According to PET-OMat-S (machine-learned potential), ZrCu₂Ni₂Ga (Imm2) (-0.5% biaxial strain in the (001) plane) has a strain energy per atom of 0.333 meV/atom and a mean in-plane stress σ_∥ (positive = tensile) of -0.826 GPa.
At the PET-OMAD-S (machine-learned potential) level, B2 PdCu (-1% biaxial strain in the (111) plane) shows a strain energy per atom of 2.842 meV/atom and a mean in-plane stress σ_∥ (positive = tensile) of -3.568 GPa.
According to rVV10, orthorhombic bismuth trisulfide (+2.4% shear strain between [010] and [100]) has a strain energy per atom of 0.256 meV/atom and a τ of 0.131 GPa.
At the PBEsol level, ordered In₀.₂₅Al₀.₇₅Sb₀.₅As₀.₅ (Cm) (+0.8% biaxial strain in the (010) plane) shows a strain energy per atom of 1.186 meV/atom and a mean in-plane stress σ_∥ (positive = tensile) of 0.887 GPa.